gas-phase reaction SbMe2(vinyl) → SbMe2 + vinyl by a collision-limit estimate on r²SCAN-D4//PBE0-D3(BJ) (remark: not checked against measurements) => log10(k∞,max/s⁻¹) at 200 °C -9.6, log10(k∞,max/s⁻¹) at 300 °C -4.6, log10(k∞,max/s⁻¹) at 400 °C -1.1
the gas-phase reaction GaCp → Ga + Cp by a collision-limit estimate on PBE0-D3(BJ) (remark: not checked against measurements) => log10(k∞,max/s⁻¹) at 200 °C -20.8, log10(k∞,max/s⁻¹) at 300 °C -14.1, log10(k∞,max/s⁻¹) at 400 °C -9.4
gas-phase reaction MoOI4 → MoOI3 + I by a collision-limit estimate on ωB97M-V//PBE0-D3(BJ) (remark: not checked against measurements; spin-contaminated) => log10(k∞,max/s⁻¹) at 200 °C 10.8, log10(k∞,max/s⁻¹) at 300 °C 11.9, log10(k∞,max/s⁻¹) at 400 °C 12.6
the gas-phase reaction In(OEt)3 → In(OEt)2 + OEt by a collision-limit estimate on PBE0-D3(BJ) (remark: not checked against measurements) => log10(k∞,max/s⁻¹) at 200 °C -9.0, log10(k∞,max/s⁻¹) at 300 °C -3.9, log10(k∞,max/s⁻¹) at 400 °C -0.3
gas-phase reaction BHCl2 → BHCl + Cl by a collision-limit estimate on PBE0-D3(BJ) (remark: not checked against measurements) => log10(k∞,max/s⁻¹) at 200 °C -38.6, log10(k∞,max/s⁻¹) at 300 °C -28.9, log10(k∞,max/s⁻¹) at 400 °C -22.1
the gas-phase reaction In(OtBu)3 → In(OtBu)2 + OtBu by a collision-limit estimate on CCSD(T)//PBE0-D3(BJ) (remark: not checked against measurements) => log10(k∞,max/s⁻¹) at 200 °C -14.7, log10(k∞,max/s⁻¹) at 300 °C -8.5, log10(k∞,max/s⁻¹) at 400 °C -4.1
gas-phase reaction BMe2(OAc) → BMe2 + OAc by a collision-limit estimate on r²SCAN-D4//PBE0-D3(BJ) (remark: not checked against measurements) => log10(k∞,max/s⁻¹) at 200 °C -35.5, log10(k∞,max/s⁻¹) at 300 °C -25.7, log10(k∞,max/s⁻¹) at 400 °C -18.9
the gas-phase reaction SeMe(SH) → SeMe + SH by a collision-limit estimate on CCSD(T)//PBE0-D3(BJ) (remark: not checked against measurements) => log10(k∞,max/s⁻¹) at 200 °C -8.8, log10(k∞,max/s⁻¹) at 300 °C -4.3, log10(k∞,max/s⁻¹) at 400 °C -1.2
gas-phase reaction RhF3 → RhF2 + F by a collision-limit estimate on CCSD(T)//PBE0-D3(BJ) (remark: not checked against measurements; the program warned about an electronic state) => log10(k∞,max/s⁻¹) at 200 °C -7.0, log10(k∞,max/s⁻¹) at 300 °C -3.0, log10(k∞,max/s⁻¹) at 400 °C -0.2
gas-phase reaction BiH2(SH) → BiH2 + SH by a collision-limit estimate on ωB97M-V//PBE0-D3(BJ) (remark: not checked against measurements) => log10(k∞,max/s⁻¹) at 200 °C -7.7, log10(k∞,max/s⁻¹) at 300 °C -3.4, log10(k∞,max/s⁻¹) at 400 °C -0.4
gas-phase reaction ReCp(vtms)(CO)2 → ReCp(vtms)(CO) + CO, vtms: vinyltrimethylsilane by a collision-limit estimate on ωB97M-V//PBE0-D3(BJ) (remark: not checked against measurements) => log10(k∞,max/s⁻¹) at 200 °C -5.2, log10(k∞,max/s⁻¹) at 300 °C -1.3, log10(k∞,max/s⁻¹) at 400 °C 1.5
the gas-phase reaction GaEt3(OH2) → GaEt3 + H2O by a collision-limit estimate on ωB97M-V//PBE0-D3(BJ) (remark: not checked against measurements; at the collision or kT/h limit) => log10(k∞,max/s⁻¹) at 300 °C 13.1
gas-phase reaction SiHMe3 → SiMe3 + H by a collision-limit estimate on PBE0-D3(BJ) (remark: not checked against measurements) => log10(k∞,max/s⁻¹) at 200 °C -24.4, log10(k∞,max/s⁻¹) at 300 °C -17.1, log10(k∞,max/s⁻¹) at 400 °C -12.1
the gas-phase reaction WCl2(OiPr)4 → WCl(OiPr)4 + Cl by a collision-limit estimate on ωB97M(2)//PBE0-D3(BJ) (remark: not checked against measurements) => log10(k∞,max/s⁻¹) at 200 °C -19.7, log10(k∞,max/s⁻¹) at 300 °C -13.2, log10(k∞,max/s⁻¹) at 400 °C -8.7
gas-phase reaction Rh(hfac)(C2H4)2 → Rh(C2H4)2 + hfac, hfac: hexafluoroacetylacetonato by a collision-limit estimate on CCSD(T)//PBE0-D3(BJ) (remark: not checked against measurements) => log10(k∞,max/s⁻¹) at 200 °C -24.2, log10(k∞,max/s⁻¹) at 300 °C -16.2, log10(k∞,max/s⁻¹) at 400 °C -10.6
gas-phase reaction ZrCl3(Me-amd) → ZrCl3 + Me-amd, Me-amd: N,N'-dimethylacetamidinato by a collision-limit estimate on r²SCAN-D4//PBE0-D3(BJ) (remark: not checked against measurements) => log10(k∞,max/s⁻¹) at 200 °C -29.6, log10(k∞,max/s⁻¹) at 300 °C -21.1, log10(k∞,max/s⁻¹) at 400 °C -15.2
gas-phase reaction Sn(NMe2)3 → Sn(NMe2)2 + NMe2 by a collision-limit estimate on ωB97M-V//PBE0-D3(BJ) (remark: not checked against measurements) => log10(k∞,max/s⁻¹) at 200 °C 10.7, log10(k∞,max/s⁻¹) at 300 °C 12.2
the gas-phase reaction B(SMe)3 → B(SMe)2 + SMe by a collision-limit estimate on ωB97M(2)//PBE0-D3(BJ) (remark: not checked against measurements) => log10(k∞,max/s⁻¹) at 200 °C -26.1, log10(k∞,max/s⁻¹) at 300 °C -18.1, log10(k∞,max/s⁻¹) at 400 °C -12.5
gas-phase reaction [NbI5]2 → 2 NbI5 by a collision-limit estimate on ωB97M(2)//PBE0-D3(BJ) (remark: not checked against measurements) => log10(k∞,max/s⁻¹) at 200 °C 10.6, log10(k∞,max/s⁻¹) at 300 °C 12.4
the gas-phase reaction [Nb(OEt)5]2 → 2 Nb(OEt)5 by a collision-limit estimate on ωB97M-V//PBE0-D3(BJ) (remark: not checked against measurements) => log10(k∞,max/s⁻¹) at 200 °C 5.0, log10(k∞,max/s⁻¹) at 300 °C 7.9, log10(k∞,max/s⁻¹) at 400 °C 10.0
gas-phase reaction [ZnHF]2 → 2 ZnHF by a collision-limit estimate on PBE0-D3(BJ) (remark: not checked against measurements) => log10(k∞,max/s⁻¹) at 200 °C 3.5, log10(k∞,max/s⁻¹) at 300 °C 5.7, log10(k∞,max/s⁻¹) at 400 °C 7.3
gas-phase reaction Zn(OMe)2 → Zn(OMe) + OMe by a collision-limit estimate on ωB97M(2)//PBE0-D3(BJ) (remark: not checked against measurements) => log10(k∞,max/s⁻¹) at 200 °C -19.7, log10(k∞,max/s⁻¹) at 300 °C -13.0, log10(k∞,max/s⁻¹) at 400 °C -8.3
gas-phase reaction InCl2(StBu) → InCl2 + StBu by a collision-limit estimate on ωB97M-V//PBE0-D3(BJ) (remark: not checked against measurements) => log10(k∞,max/s⁻¹) at 200 °C -11.9, log10(k∞,max/s⁻¹) at 300 °C -6.3, log10(k∞,max/s⁻¹) at 400 °C -2.4
the gas-phase reaction SeH(SiMe3) → SeH + SiMe3 by a collision-limit estimate on PBE0-D3(BJ) (remark: not checked against measurements) => log10(k∞,max/s⁻¹) at 200 °C -20.0, log10(k∞,max/s⁻¹) at 300 °C -13.6, log10(k∞,max/s⁻¹) at 400 °C -9.0